a-InGaZnO₄ obtained at a quenching rate of 270 K ps⁻¹, Ga atom (bonded to 4 O at 1.82 to 1.91 Å), pristine, quenched model 6 by HSE06 on r2SCAN geometries (remark: such values missed their lab check; a learned potential made the glass) -> quadrupole coupling C_Q of ⁷¹Ga -25.9 MHz